Crystal  Space group  System  Functional  Remark  Result
GaLuPAs  Pmm2  -1.6% biaxial strain in the (010) plane  DFT (PBE)  -  V/N 26 A^3/atom
MoTe$_{4}$Br  -  atomically thin sheet, -1% uniaxial strain in its plane, at right angles to a shortest lattice vector  SevenNet-0 (machine-learned potential)  -  strain energy 0.140 meV per atom; σ$_{2D}$ (uniaxial, tensile positive) -0.102 N/m
CdPbTe$_{2}$  I4/mcm  -  DFT (PBE)  doubtful: the gap is so narrow that the bands may be inverted  hole conductivity effective mass (directional harmonic mean) 1.008 m₀
K2NiF4-type ZrSr$_{2}$O$_{4}$  -  -  DFT (PBE)  -  calculated energy gap 3.1 eV
Co$_{6}$WNb  P-6m2  +1.2% biaxial strain in the (0001) plane  DFT (PBE)  -  density of states within about 0.2 eV of the Fermi energy 0.959 states/eV per atom
silver sulfide bromide  Fmm2  -  PET-OMAD-S (machine-learned potential)  -  relative energy vs. the R3 polymorph 10.13 meV per atom
HfTiVN3  P3m1  at 16 GPa  PET-MAD-S 1.6 (machine-learned potential)  -  V/N 9 A^3/atom
Al$_{2}$GaIn$_{3}$N$_{6}$  P3m1  -  DFT-LDA  doubtful: the gap is so narrow that the bands may be inverted  conduction-band effective mass 0.10 m₀